compound  system  theory  remark  result
tetragonal (P42/nmc) ZrO2 with B on 6.25% of the cation sites and compensating vacancies on 1.56% of the O sites  stress-free, one quasi-random Zr30B2O63 cell  r²SCAN+rVV10  the tetragonal cell is distorted, and is tetragonal only on average  effective coordination number of B 3.0; mean bond length of B 1.396 Å; effective coordination number of Zr 6.5; mean bond length of Zr 2.141 Å; effective coordination number of O 3.1; mean bond length of O 2.068 Å
vacancy-compensated B-doped HfO2 in the antipolar Pbca structure, 6.25% B on cation sites, 1.56% V_O on O sites  σ = 0, single SQS configuration, Hf30B2O63  r²SCAN+rVV10  -  effective coordination number of B 3.0; mean bond length of B 1.389 Å; effective coordination number of Hf 6.7; mean bond length of Hf 2.126 Å; effective coordination number of O 3.1; mean bond length of O 2.052 Å